Crystal	Space group	Theory	Result
V3O4	Fdd2	r2SCANh	computed bandgap 1.15 eV
ClCuHgP	P2/m, no. 10	r2SCAN+rVV10	computed bandgap 0.18 eV
FeMoO4	Cmmm	r2SCAN+U	maximum local magnetic moment 3.98 μ_B; saturation magnetization 0.00 T; ferromagnetic stabilization energy relative to the lowest competing magnetic order -80 meV per magnetic atom
AsGaO6Zn2	Cmcm, no. 63	r2SCAN+rVV10	computed minimum vertical gap between the valence and conduction bands 2.07 eV
O6SiV2	P2_1/c, no. 14	r2SCAN+U	computed minimum vertical gap between the valence and conduction bands 0.63 eV
Cu2Te	Fm-3m, no. 225	r2SCAN+rVV10	mean atomic volume 18.8 Å^3/atom
NiS5Sb2Zn	P2/c, no. 13	r2SCAN+rVV10	ρ 4.27 g cm⁻³; decomposition energy ΔE_d (compound minus competing phases) 147 meV atom⁻¹; energy of cohesion 3.42 eV/atom
B8Ba4O24SiTi3	R-3c, no. 167	r2SCAN+rVV10	enthalpy of formation -3.05 eV/atom
Cu8O11(110) surface	Fdd2, no. 43	r2SCAN	E_vac − E_F 6.01 eV
RhP	Pbca	r2SCAN+rVV10	enthalpy of formation -0.61 eV/atom
WReN2	P-3m1	r2SCAN	enthalpy of formation -0.12 eV/atom
Fr3OI	Pm-3m	r2SCAN	enthalpy of formation -1.28 eV/atom
AuNbSe4	C2/m, no. 12	r2SCAN+rVV10	ρ 7.26 g cm⁻³; decomposition energy ΔE_d (compound minus competing phases) 16 meV atom⁻¹; energy of cohesion 4.11 eV/atom; electronic density of states at the Fermi level N(E_F) 0.10 per eV per atom
GaNbO2	P21	r2SCAN	enthalpy of formation -2.01 eV/atom
BaIrNiO6Rb	R-3m, no. 166	HSE06	enthalpy of formation -1.37 eV/atom
CaCu3O4	P4/mmm, no. 123	r2SCAN+U+rVV10	enthalpy of formation -1.38 eV/atom